Calculated properties

HfO2 (space group Pca21), Si on Hf's site next to Si on Hf's site, charge +1, spin 1/2, about C1 symmetry, nucleus: O with 1 Si at 1.65 Å and 2 Hf at 2.17 to 2.31 Å, 2.53 Å from the atom with the most spin / HSE06 hybrid DFT (remark: a lower, rearranged state exists; the electron may be partly the host's own) / p-orbital spin population in the atom's PAW sphere: 0.055 electrons
β-gallium oxide, germanium–calcium complex (Ge_Ga–Ca_Ga), charge +1, spin 1/2, on the Ga site with 4 O at a mean 1.84 Å and the Ga site with 6 O at a mean 2.00 Å, about C1 symmetry, nucleus: O with 2 Ga at 1.91 to 2.07 Å and 1 Ca at 2.31 Å, with the most spin / HSE06 hybrid DFT / p-orbital spin population in the atom's PAW sphere: 0.680 electrons
argutite (germanium dioxide), vacancy–fluorine complex (V_O–F_O), charge 0, spin 1/2, about C2v symmetry, nucleus: O with 3 Ge at 1.84 to 1.99 Å, 1.99 Å from the atom with the most spin, mean of 4 alike / HSE06 hybrid DFT / p-orbital spin population in the atom's PAW sphere: 0.035 electrons
GaN (gallium nitride), oxygen–lithium complex (O_N–Li_Ga), charge +1, spin 1, about C1 symmetry, nucleus: N with 3 Ga at 1.90 to 1.92 Å and 1 Li at 1.94 Å, 3.35 Å from the atom with the most spin / HSE06 hybrid DFT / p-orbital spin population in the atom's PAW sphere: 0.064 electrons
ordered Hf0.5Zr0.5O2 (space group Pc), sulfur incorporated on the oxygen sublattice (S_O), polar orthorhombic phase, Hf and Zr in alternate (001) planes, charge +1, spin 1/2, on the O site with 2 Hf and 1 Zr at a mean 2.11 Å, about C1 symmetry, nucleus: O with 2 Hf at 2.15 to 2.25 Å and 2 Zr at 2.18 to 2.23 Å, 2.88 Å from the atom with the most spin / HSE06 hybrid DFT (remark: this charge is never the stable one) / p-orbital spin population in the atom's PAW sphere: 0.016 electrons
AlN (aluminum nitride), vacancy–scandium complex (V_N–Sc_Al), charge 0, spin 1/2, about Cs symmetry, nucleus: N with 4 Al at 1.89 to 1.92 Å, 3.58 Å from the atom with the most spin, mean of 2 alike / HSE06 hybrid DFT / p-orbital spin population in the atom's PAW sphere: 0.007 electrons
alpha-alumina (space group R-3c), iridium incorporated on the aluminum sublattice (Ir_Al), charge +3, spin 3/2, about C3 symmetry, nucleus: O with 3 Al at 1.92 to 2.15 Å and 1 Ir at 1.94 Å, 1.94 Å from the atom with the most spin, mean of 3 alike / HSE06 hybrid DFT / p-orbital spin population in the atom's PAW sphere: 0.074 electrons
α-quartz silica (space group P3221), sodium–hafnium complex (Na_i–Hf_Si), charge 0, spin 1/2, about C1 symmetry, nucleus: O with 1 Si at 1.60 Å and 1 Hf at 1.95 Å, 1.95 Å from the atom with the most spin / HSE06 hybrid DFT (remark: this charge is never the stable one) / p-orbital spin population in the atom's PAW sphere: 0.004 electrons
β-Si3N4 (space group P63/m), Hg on Si's site, charge -3, spin 1/2, about Cs symmetry, nucleus: N with 3 Si at 1.74 to 1.76 Å, 3.15 Å from the atom with the most spin / HSE06 hybrid DFT (remark: this charge is never the stable one) / p-orbital spin population in the atom's PAW sphere: 0.024 electrons
monoclinic zirconia (space group P21/c), bismuth incorporated on the zirconium sublattice (Bi_Zr), charge 0, spin 1/2, about C1 symmetry, nucleus: O with 3 Zr at 2.16 to 2.27 Å and 1 Bi at 2.28 Å, 2.28 Å from the atom with the most spin / HSE06 hybrid DFT (remark: this charge is never the stable one) / p-orbital spin population in the atom's PAW sphere: 0.082 electrons
antiferrodistortive strontium titanate, mercury incorporated on the titanium sublattice (Hg_Ti), charge -1, spin 1/2, about C1 symmetry, nucleus: O with 1 Ti at 1.78 Å, 1 Hg at 2.24 Å and 3 Sr at 2.47 to 2.99 Å, 2.24 Å from the atom with the most spin / HSE06 hybrid DFT (remark: this charge is never the stable one; some of the distortion may be the host's own) / p-orbital spin population in the atom's PAW sphere: -0.005 electrons
h-BN (space group P63/mmc), C on N's site next to interstitial H, at the measured lattice, charge -1, spin 1/2, about C3v symmetry, nucleus: N with 3 B at 1.43 to 1.48 Å, 2.3 Å from the atom with the most spin, mean of 3 alike / HSE06 hybrid DFT (remark: this charge is never the stable one) / p-orbital spin population in the atom's PAW sphere: 0.003 electrons